{"formula": "YLiK₂H₆", "sg": "Fm3̄m", "xc": "DFT (r2SCAN)", "E_form [eV/atom]": -0.36}
{"formula": "Ta₂AsSe₂", "sg": "R3m", "xc": "r2SCAN+D4", "E_form [eV/atom]": -0.83}
{"formula": "Ba2Pt2Cu", "sg": "Cmce", "xc": "DFT (r2SCAN)", "E_form [eV/atom]": -0.66}
{"formula": "GaIrHf", "sg": "P6̄2m", "xc": "DFT (r2SCAN)", "E_form [eV/atom]": -0.92}
{"formula": "AlZnLiF₆", "sg": "P312", "xc": "DFT (r2SCAN)", "E_form [eV/atom]": -3.31}
{"formula": "WUO₆", "sg": "Amm2", "xc": "r2SCAN+D4", "E_form [eV/atom]": -2.75}
{"formula": "WSnSrO₅", "sg": "Pnma", "xc": "DFT (r2SCAN)", "E_form [eV/atom]": -2.36}
{"formula": "Zr3Cu5Al3", "sg": "P3m1", "xc": "DFT (r2SCAN)", "E_form [eV/atom]": -0.37}
{"formula": "Cd₃HgLi₈Cl₁₆", "sg": "C2/m", "xc": "r2SCAN+rVV10", "E_form [eV/atom]": -1.73}
{"formula": "Sn₂Al₃Rh₂Ru₂", "sg": "Cmmm", "xc": "DFT (r2SCAN)", "E_form [eV/atom]": -0.66}
{"formula": "Al₂W₂Ti₂C₅", "sg": "P6̄m2", "xc": "DFT-PBEsol", "E_form [eV/atom]": -0.43}
{"formula": "BiAuLa", "sg": "F4̄3m", "xc": "DFT (r2SCAN)", "E_form [eV/atom]": -0.85}
{"formula": "Ru₃Ni₃YP₄", "sg": "P6̄m2", "xc": "DFT (r2SCAN)", "E_form [eV/atom]": -0.71}
{"formula": "thorium nitride iodide", "sg": "P4/nmm", "xc": "vdW-DF3-opt2", "E_form [eV/atom]": -1.89}
{"formula": "Sc₂Ba₃O₅S", "sg": "P4/mmm", "xc": "DFT-PBEsol", "E_form [eV/atom]": -3.06}
{"formula": "Ga₂PtCe", "sg": "Cmcm", "xc": "DFT (r2SCAN)", "E_form [eV/atom]": -0.94}